Simulation summary

orthorhombic ordered Ge0.5Sn0.5O2 (space group #65); PW91; CBM effective mass 0.19 mₑ